First-principles data

r2SCAN gives cleavage through a sheet of Sb on Si sites in the (111) plane of Si (space group Fd-3m) (1.95 Sb per nm² or 1 per 4 primitive cells of the plane, neutral cell, cut between atomic planes 2.36 Å apart, with Sb on the relaxed surface after cleaving) (remark: may depend on the slab's thickness; may be a surface state) a vacuum-referenced binding energy of the highest occupied state of the Sb-bearing face of 4.86 eV.